Task: estimate the PET-OMAD-S+D3(BJ) (machine-learned potential) result for AlGaSe2 (Cm).
Answer: bulk modulus B0 38 GPa

Q: What does MACE-MPA-0 (machine-learned potential) give for Fe2AsCl (R3m)?
A: The bulk modulus B0 is 57 GPa.